Crystal  Space group  System  Functional  Remark  Substitution energy [eV]
CdSb2  I4122, no. 98  Pb_Sb center, substitution level 1/16  GAM  doubtful: it includes the strain energy of another functional's geometry  1.07